Computed values

r²SCAN run on HgInO2 [R-3m] finished: transparency bandwidth above the lowest plasmon energy = 1.56 eV, width of the energy window where the principal components of Re ε differ in sign = 0.42 eV, CIELAB chroma = 10, color coordinate L* = 52, CIELAB a* = 0.00, color coordinate b* = -10
r2SCAN+rVV10 run on Mg3ZnO2(NO3)(OH)3 [P21] finished: ΔH_f = -1.74 eV/atom
HSE run on LaCu2O4 [C2/c] finished: phonon MFP at 50% of cumulative κ_L at 300 K from the HSE06 Boltzmann transport equation = 72.1 nm, proportion of heat-carrying phonon scattering due to 4-phonon interactions at 300 K (Peierls-Boltzmann equation, HSE06 hybrid functional) = 2.5 %
r²SCAN run on double perovskite Ba2InTaO6 (3 1 1) surface finished: γ_surf = 1.32 J m-2
r²SCAN run on Lu4Sc9Si2S11 [P-1] finished: ΔH_f = -1.93 eV/atom
r²SCAN run on ScZr2N3 [Immm] finished: room-temperature resistivity = 13.0 μΩ·cm
GGA-PBEsol run on ScIr2Al [Fm-3m], (100) surface finished: γ_surf = 2.64 J m-2
r²SCAN run on Y5Ge3 [P6_3/mcm] finished: mean atomic volume = 25.2 Å3/atom
r2SCAN+U run on Bi2FeGaO6 [Pc] finished: energy of the lowest non-ferromagnetic order relative to the ferromagnetic state = -153 meV per magnetic atom
phonons at Γ and the response to a field (r2SCAN) run on BaAgScTe3 [Cmcm], temperature: 600, bands: hse06, carriers: electrons, doping: 19 finished: static permittivity entered in the AMSET transport calculation = 22.2, effective polar optical phonon energy = 20 meV
r2SCAN+rVV10 run on Li2GeAs2 (0 1 0) surface [Fdd2] finished: IP = 4.80 eV
r²SCAN run on TiV2B4 [Immm] finished: ΔH_f = -0.98 eV/atom